AlTaO4 (Pbcn), neutral H interstitial, 48-atom cell by r²SCAN+rVV10 => calculated largest eigenvalue gap in the neighborhood of the Fermi level 3.898 eV, calculated energy gap between occupied and unoccupied states 0.000 eV
ordered Mg2Sn0.5Si0.5O4 (F-43m), P incorporated on the O sublattice (P_O) (next to 1 Si), 12.5% P doping by HSE06 (remark: doubtful) => calculated largest eigenvalue gap in the neighborhood of the Fermi level 0.389 eV
ordered Hf0.25Zr0.75O2 (Pmm2), neutral missing O atom (V_O) (site 6 of 6), calculated in a cell of 24 atoms by LAK => calculated largest eigenvalue gap in the neighborhood of the Fermi level 2.724 eV, calculated energy gap between occupied and unoccupied states 1.466 eV
β-BaZrP2O8, Si incorporated on the P sublattice (Si_P), on 1 of 6 sublattice sites by PW91 => calculated largest eigenvalue gap in the neighborhood of the Fermi level 4.027 eV, calculated energy gap between occupied and unoccupied states 0.000 eV
tungstic oxide (WO3) (P-421m), neutral interstitial Li atom (Li_i), calculated in a cell of 32 atoms by revPBE => calculated largest eigenvalue gap in the neighborhood of the Fermi level 0.904 eV, calculated energy gap between occupied and unoccupied states 0.000 eV [experiment: undoped WO3 (monoclinic I (γ-WO3), P21/c): band gap = 2.71 eV (powder, quasi-cubic crystals, mixed {002}, {200}, {020} facets)]
BaCu2S2 (I4/mmm), Rb incorporated on the Ba sublattice (Rb_Ba), on 1 of 5 sublattice sites by PBEsol => calculated largest eigenvalue gap in the neighborhood of the Fermi level 0.714 eV, calculated energy gap between occupied and unoccupied states 0.000 eV [experiment: undoped BaCu2S2 (phase not stated): band gap = 2.3 eV]
ScGa2N3 (P3m1), neutral Li interstitial, 48-atom cell by PBEsol (remark: doubtful: the moment doesn't fit the electron count, so bands are partly filled on this k-mesh) => calculated largest eigenvalue gap in the neighborhood of the Fermi level 2.296 eV, calculated energy gap between occupied and unoccupied states 0.000 eV
ordered Sn0.2Si0.8C (R3m) by PBE => calculated largest eigenvalue gap in the neighborhood of the Fermi level 1.067 eV, calculated energy gap between occupied and unoccupied states 1.067 eV
SnGeO4 (Cmmm), neutral Ge vacancy, 24-atom cell by HSE06 (remark: doubtful) => calculated largest eigenvalue gap in the neighborhood of the Fermi level 1.165 eV, total spin moment per cell 4 Bohr magnetons
ordered WSe0.25S1.75, neutral missing S atom (V_S) (site 3 of 3) in a sheet, calculated in a cell of 36 atoms by HSE06@PBE => calculated largest eigenvalue gap in the neighborhood of the Fermi level 1.975 eV, calculated energy gap between occupied and unoccupied states 1.975 eV
Na4SiGeO6 (Cm) by LDA => calculated largest eigenvalue gap in the neighborhood of the Fermi level 3.410 eV, calculated energy gap between occupied and unoccupied states 3.410 eV
ordered W0.5Mo0.5SeTe (P-6m2) by LAK => calculated largest eigenvalue gap in the neighborhood of the Fermi level 0.336 eV, calculated energy gap between occupied and unoccupied states 0.336 eV